First-principles data

low-density a-InGaZnO4 (ρ = 4.75 g/cm³), O atom (bonded to 2 Ga and 1 Zn; 3.61 Å from the defect) at an O vacancy holding one H (charge -1; as H on metal; the missing O was bonded to 2 In and 1 Zn; nearest metals In at 2.1 Å, In at 2.1 Å, Zn at 2.2 Å, Zn at 2.7 Å and Zn at 3.6 Å) by r²SCAN (remark: such values missed their lab check; a learned potential made the glass; metals trap two of the electrons, and in HSE06 such forms are almost never as stable as charge +1) -> ¹⁷O quadrupolar coupling constant C_Q -4.82 MHz, quadrupole asymmetry parameter η 0.77